PET-OMat-S (machine-learned potential) predicts that BeZnTe2 in P-4m2, No. 115 (+1.6% uniaxial deformation along [110]) has a volume of 26.2 Å³/atom.
HSE06 predicts that SnSi3Ge6 in Cm, No. 8 (at 8 GPa) has a volume of 21.1 Å³/atom.
PBEsol predicts that CdInAlSe4 in I-4, No. 82 has a volume of 27.0 Å³/atom.
PBEsol predicts that sodium tetraselenophosphate (Na3PSe4) in Pmn21, No. 31 has a volume of 29.6 Å³/atom.
PBEsol gives Zr2VCr in R-3m, No. 166 a volume of 17.3 Å³/atom.
CHGNet 0.3.0 (machine-learned potential) gives SiGe in Imm2, No. 44 a volume of 22.1 Å³/atom.
N12 gives ZnHg4Se2Te3 in I-4m2, No. 119 a volume of 31.6 Å³/atom.
PBEsol gives Ru3Al5 in P2/m, No. 10 a volume of 15.1 Å³/atom.
PBEsol predicts that GaAl3N4 in R-3m, No. 166 (-1.5% uniaxial deformation along [1-100]) has a volume of 8.5 Å³/atom.
PBEsol gives Sc3InN4 in Cmmm, No. 65 ((001) biaxial strain, ε = +3%) a volume of 12.0 Å³/atom.
HSE12s+SOC predicts that Nb4Se3S in P-6m2 has a volume of 16.9 Å³/atom.
r2SCAN predicts that BaPdSnSi2 in I4mm, No. 107 has a volume of 22.5 Å³/atom.
r2SCAN-L gives MgAl2Se4 in P-42m, No. 111 a volume of 25.0 Å³/atom.
r2SCAN gives AgCu2AsSe4 in I-42m, No. 121 a volume of 22.8 Å³/atom.
r2SCAN gives ZrRhPdAl in I-4m2 a volume of 16.0 Å³/atom.
r2SCAN+rVV10 gives RaPbSeO6 in P312 a volume of 16.0 Å³/atom.
mBEEF predicts that MgLu2HfO6 in R3, No. 146 has a volume of 12.4 Å³/atom.
LDA gives BaCu in Cmcm, No. 63 a volume of 28.9 Å³/atom.
PBEsol gives Mg2Hg4Se5S in Cm, No. 8 ((100) biaxial strain, ε = +0.75%) a volume of 27.4 Å³/atom.
MACE-MPA-0 (machine-learned potential) predicts that La2ZnHfO6 in R-3, No. 148 has a volume of 13.5 Å³/atom.
HSE06 predicts that SnGeP2 in I-42d, No. 122 has a volume of 22.5 Å³/atom.
PET-OMAD-S (machine-learned potential) predicts that PdAlTe4 in C2/m, No. 12 ((001) biaxial strain, ε = -0.8%) has a volume of 24.9 Å³/atom.
r2SCAN+rVV10 predicts that Pb4ZnS5 in I-4m2 has a volume of 30.9 Å³/atom.
PBEsol gives Ca3Cu2 in Immm, No. 71 a volume of 26.0 Å³/atom.